DFT results

1. MnS2 [Pa-3], -2.25% uniaxial strain along [111]: LAK DOS near E<sub>F</sub> (about ±0.4 eV) 0.281 states/eV per atom, electron spin polarization in an energy window around E<sub>F</sub> -97.51 %, highest spin magnetic moment among all atomic sites 1.186 μB [experiment: unstrained MnS2 (pyrite, Pa-3): ordered moment 5 μB (for Mn)]
2. Fe<sub>6</sub>SnGe<sub>2</sub>Si<sub>3</sub> [P3m1]: DFT-PBE DOS near E<sub>F</sub> (about ±0.4 eV) 0.845 states/eV per atom, electron spin polarization in an energy window around E<sub>F</sub> -59.95 %, highest spin magnetic moment among all atomic sites 1.168 μB
3. Ge<sub>3</sub>Ga<sub>2</sub>Te<sub>6</sub> [R3m], +2% biaxial strain in the (0001) plane, other dimensions held: vdW-DF-cx DOS near E<sub>F</sub> (about ±0.4 eV) 0.331 states/eV per atom, strain energy E<sub>s</sub> 7.896 meV per atom, mean biaxial stress (tension positive) 2.124 GPa
4. WFe [Cmmm], +1% uniaxial strain along [001]: DFT-PBEsol DOS near E<sub>F</sub> (about ±0.4 eV) 0.813 states/eV per atom, highest spin magnetic moment among all atomic sites 1.933 μB, strain energy E<sub>s</sub> 1.072 meV per atom, σ<sub>uniaxial</sub> (tensile > 0) 2.569 GPa
5. Mo3AlC2 [P63/mmc]: r2SCAN+rVV10 DOS near E<sub>F</sub> (about ±0.4 eV) 0.709 states/eV per atom
6. Au<sub>5</sub>Cu<sub>3</sub>Sn<sub>8</sub> [P2/m], -1% uniaxial strain along [001]: DFT-PBEsol DOS near E<sub>F</sub> (about ±0.4 eV) 0.349 states/eV per atom, strain energy E<sub>s</sub> 1.025 meV per atom, σ<sub>uniaxial</sub> (tensile > 0) -1.523 GPa
7. Co<sub>3</sub>S<sub>4</sub> [Fd-3m], +1.5% uniaxial strain along [001]: DFT-r2SCAN DOS near E<sub>F</sub> (about ±0.4 eV) 0.644 states/eV per atom, strain energy E<sub>s</sub> 1.171 meV per atom, σ<sub>uniaxial</sub> (tensile > 0) 1.923 GPa
8. IrNi<sub>3</sub>Si<sub>8</sub> [P4/mmm]: DFT-PBEsol DOS near E<sub>F</sub> (about ±0.4 eV) 0.200 states/eV per atom
9. Si<sub>6</sub>C<sub>4</sub>SnGe [P1], +1% biaxial strain in the (001) plane: optB88-vdW DOS near E<sub>F</sub> (about ±0.4 eV) 0.206 states/eV per atom
10. Mo<sub>6</sub>NiS<sub>8</sub> [R-3], at 8 GPa: DFT (LDA) DOS near E<sub>F</sub> (about ±0.4 eV) 0.594 states/eV per atom, highest spin magnetic moment among all atomic sites 0.000 μB
11. AuAlSb4O12 [P2/m, monoclinic]: DFT-PBEsol (remark: doubtful) DOS near E<sub>F</sub> (about ±0.4 eV) 0.099 states/eV per atom
12. Hf<sub>3</sub>Nb<sub>2</sub>Al<sub>3</sub> [P6<sub>3</sub>/mcm], on the lattice of Ti3Nb2Al3: DFT-PBEsol DOS near E<sub>F</sub> (about ±0.4 eV) 0.679 states/eV per atom
13. SnSiGe<sub>2</sub> [P31m]: DFT-PBEsol DOS near E<sub>F</sub> (about ±0.4 eV) 0.098 states/eV per atom
14. Ta<sub>3</sub>VS<sub>10</sub> [P4mm], on the lattice of Ta3NbS10: DFT-PBE DOS near E<sub>F</sub> (about ±0.4 eV) 0.465 states/eV per atom, electron spin polarization in an energy window around E<sub>F</sub> 28.61 %, highest spin magnetic moment among all atomic sites 1.038 μB
15. ZrNb<sub>5</sub>N<sub>6</sub> [R32], at 3 GPa: DFT-r2SCAN DOS near E<sub>F</sub> (about ±0.4 eV) 0.277 states/eV per atom
16. Mn<sub>3</sub>PtN [R-3m], +3% biaxial strain in the (10-10) plane, other dimensions held: DFT-PBEsol DOS near E<sub>F</sub> (about ±0.4 eV) 1.166 states/eV per atom, highest spin magnetic moment among all atomic sites 2.598 μB, mean biaxial stress (tension positive) 10.26 GPa